Simulation summary

| compound | case | functional | shortest Mo-Mo distance in the cluster [Å] | distance to the nearest surface N atom [Å] | sum of the Bader charges of the cluster atoms [e] | net spin magnetisation of the cluster by Hirshfeld partitioning [μB] | cluster/support interaction energy with the isolated cluster kept at its adsorbed geometry (positive for attraction) [eV] |
|---|---|---|---|---|---|---|---|
| a 4-atom Mo cluster on bare TiN(100) | lowest heaped or upright form | r²SCAN+rVV10 | 2.36 | 2.00 | 0.20 | 1.3 | 6.52 |